First-principles data

We ran DFT (r2SCAN) on Fe2C [Pnnm] (remark: the magnetic order is undecided) and found that its magnetic moment is 1.3 μB per atom. Measurements on Fe2C (χ, C2/c) find a saturation moment per atom of 1.17 μB.
When CsScO2 [I-42d] is calculated with the learned potential PET-MAD, at its own relaxed structure and not DFT's, the volume after relaxation with a machine learning potential is 20.74 Å3/atom, the formation energy ΔE_f with structures relaxed and evaluated by a machine-learned interatomic potential is -2.944 eV atom⁻¹ and the formation energy with respect to competing phases, with relaxations and energies from the same ML interatomic potential is -26 meV/atom.
When YNi2Ge2 [I4/mmm] is calculated with DFT (PBEsol), the phonon-limited electrical resistivity at 300 K in the lowest-resistivity direction is 15.07 μΩ-cm, the resistivity anisotropy ρ_max/ρ_min is 1.91 and the line resistivity at 8 nm linewidth and 300 K (square cross-section) is 22.4 μΩ-cm.
We ran optB86b-vdW on AlPS4 [P-42m] and found that its magnetic moment is 0.0 μB per atom.
When TlBi [Pm-3m] is calculated with r2SCAN+rVV10, the V/N is 30 Å3/atom.
We ran DFT (PBEsol) on Ti2O3 [P-4m2] (wavelength: 633, thickness: 10) and found that its plasma energy (minimum over polarisation directions) is 1.38 eV, its photon-energy span of the optically clear window above the lowest-lying plasmon mode is 0.09 eV, its reflectance at 633 nm is 52 %, its plasmonic quality factor −ε_1/ε_2 at 633 nm is 0.33, its lightness L* is 74 and its a* is -7.
We ran r2SCAN, averaged at 300 K on RbCaSb [P4/nmm] and found that its avg. m_h* is 3.14 m0.
We ran r2SCAN+rVV10 on Cs2Ge3O7 [P-421m] and found that its magnetic moment is 0.0 μB per atom.